Calculated properties

Q: What does HISS+SOC give for Ag2TeS3 (Cc)?
A: The theoretical band gap is 2.83 eV.

Task: estimate the optB88-vdW result for a Hf1 N4 Ti1 Zr2(11-20) slab (P-6m2, No. 187) (slab thickness = 4.6 Å) (remark: doubtful: it includes the strain energy of another functional's geometry).
Answer: surface energy 2.72 J/m2

Q: What does rev-vdW-DF2 give for an In5 Pt1(100) slab (I4/mcm, No. 140) (slab thickness = 3.5 Å)?
A: The density of states within about 0.2 eV of the Fermi level is 0.585 states/eV per atom.

Q: What does DFT (r2SCAN) give for Be at the Cu position in C1 Cu1 N1 S1 (P63mc, No. 186) (1/8 substitution)?
A: The lattice constant a is 3.731 Å, the lattice constant c is 10.88 Å, the mean distance from the doped site to its nearest neighbour is 1.571 Å and the change in volume per atom is -3.277 %.

Q: What does hybrid DFT (HSE06) give for a Fe1 V2(11-20) slab (P-3m1, No. 164) (slab thickness = 8.1 Å)?
A: The density of states within about 0.2 eV of the Fermi level is 0.517 states/eV per atom.

Q: What does DFT-PBEsol give for Cs3TaO4 (I-42m)?
A: The elastic constant C13 is 25.01 GPa, the elastic constant C33 is 37.04 GPa, the elastic constant C44 is 8.15 GPa, the Poisson's ratio (Hill average) is 0.386, the longitudinal speed of sound in a polycrystal is 2.771 km/s and the transverse speed of sound in a polycrystal is 1.195 km/s.

Task: estimate the HISS result for a Cu3 O5 Sr2(100) slab (Cmmm, No. 65) (slab thickness = 3.9 Å).
Answer: work function 4.48 eV

Task: estimate the mBEEF result for a Bi2 Cd1 Sn1(110) slab (I-42d, No. 122) (slab thickness = 4.7 Å).
Answer: ionization energy 4.83 eV

Task: estimate the HSE06+D3 result for a free-standing 2D crystal of Cl1 Sb1 Se1 (C2/m, No. 12) (2-layer stack).
Answer: cleavage energy 0.20 J/m2

Task: estimate the DFT (r2SCAN) result for AlTiTaO6 (P42nm).
Answer: energy of formation -3.27 eV/atom

Task: estimate the hybrid DFT (HSE06) result for the (001) surface of Zr2InN (Cmcm) (9.2 Å film).
Answer: density of states within about 0.2 eV of the Fermi level 0.378 states/eV per atom

Task: estimate the hybrid DFT (HSE06) result for an Au2 Sn1 Sr3(101) slab (P4/mmm, No. 123) (slab thickness = 14.4 Å).
Answer: theoretical band gap 0.00 eV

Q: What does TASK give for As substituting for S in CsIrS2 (P63/mmc) (1 in 16) (remark: doubtful: the moment doesn't fit the electron count, so bands are partly filled on this k-mesh)?
A: The net spin moment of the cell is 0.793 μB and the largest spin moment on one atom is 0.128 μB.

Q: What does MS0 give for a neutral Rh-on-Ru antisite defect in Rh3 Ru1 (I4/mmm, No. 139) (32-atom cell, Rh-rich growth conditions) (remark: doubtful: it includes the strain energy of another functional's geometry)?
A: The defect formation energy is -0.02 eV.

Task: estimate the DFT (r2SCAN) result for a neutral Y vacancy (8-fold site) in Y4Rh3Au (P4/mmm) (32-atom cell).
Answer: density of states within about 0.4 eV of the Fermi level 0.522 states/eV per atom

Task: estimate the hybrid DFT (HSE06) result for β-MoB (Cmcm, No. 63).
Answer: theoretical band gap 0.00 eV
Experimentally, it has a band gap of 0 eV (β, metallic, no gap).

Task: estimate the DFT-PBEsol result for a neutral H monovacancy in F1 H2 K3 (I4/mmm, No. 139) (30-atom host supercell).
Answer: theoretical widest gap near the Fermi level 2.323 eV and theoretical gap between filled and empty levels 0.735 eV

Q: What does MACE-MPA-0+D3(BJ) (machine-learned potential) give for Ge substituting for Se in cinnabar-type HgSe (P3221) (1 in 12)?
A: The substitution energy is 1.38 eV.

Task: estimate the DFT (r2SCAN) result for a neutral N monovacancy in Cd1 K1 N3 O6 (R3, No. 146) (33-atom supercell, referenced to the pure elements).
Answer: defect formation energy 1.32 eV

Q: What does DFT-PBEsol give for a neutral Ga-on-Sn antisite in Y6GaSn2 (P-62m) (27-atom cell, from the pure elements)?
A: The defect formation energy is 0.77 eV.

Task: estimate the hybrid DFT (HSE06) result for a slab cut parallel to the (001) plane of Hf1 In2 O5 (~11 Å thick, indexed on the ordered crystal's axes).
Answer: theoretical band gap 3.60 eV

Q: What does hybrid DFT (HSE06) give for a neutral interstitial H atom in Cu14 In1 Zn1 (P4/mmm, No. 123) (32-atom supercell, referenced to the pure elements) (remark: doubtful: it includes the strain energy of another functional's geometry)?
A: The defect formation energy is 0.35 eV.

Q: What does r2SCAN+D3(BJ) give for a free-standing 2D crystal of Bi1 Br6 Rh1 (C2, No. 5) (3-layer stack)?
A: The cleavage energy is 0.20 J/m2.

Q: What does DFT (r2SCAN) give for Al1 Ir1 Mg1 Ti1 (F-43m, No. 216)?
A: The energy of formation is -0.73 eV/atom.

Task: estimate the GAM result for Se substituting for Br (next to 2 Be) in CsBeBr3 (Cmc21) (1 in 18) (remark: doubtful: it includes the strain energy of another functional's geometry).
Answer: substitution energy 2.04 eV

Q: What does r2SCAN+SOC give for Ga at the Sn position in Mg8 Si1 Sn3 (Pm-3m, No. 221) (1/6 substitution)?
A: The substitution energy is 0.46 eV.

Q: What does DFT-PBEsol give for Ag4 Al5 Ni1 (Pm, No. 6)?
A: The density of states within about 0.4 eV of the Fermi level is 0.275 states/eV per atom.

Q: What does DFT-PBEsol give for As at the Bi position (12-fold site) in Ba5 Bi2 O2 (P4/mmm, No. 123) (1/8 substitution)?
A: The substitution energy is 0.25 eV.

Task: estimate the DFT-PBEsol result for Ag at the Au position in Au1 Zr1 (P4/nmm, No. 129) (1/16 substitution).
Answer: density of states within about 0.4 eV of the Fermi level 0.542 states/eV per atom

Task: estimate the mBEEF result for a Fe1 S2 Tl1(100) slab (C2/m, No. 12) (slab thickness = 15.1 Å) (remark: not the ground state; doubtful).
Answer: density of states within about 0.2 eV of the Fermi level 0.834 states/eV per atom

Q: What does DFT-PBEsol give for Ba1 Na1 O7 Sc1 Si2 (P21/m, No. 11)?
A: The theoretical widest gap near the Fermi level is 4.711 eV and the theoretical gap between filled and empty levels is 4.711 eV.

Q: What does DFT (r2SCAN) give for Ti4Mo5 (Fmmm)?
A: The lattice constant a is 4.580 Å, the lattice constant b is 9.434 Å, the lattice constant c is 13.30 Å, the density is 7.759 g/cm³, the mean distance to the nearest neighbour is 2.643 Å and the mean distance from Ti to its 14 nearest neighbours is 2.946 Å.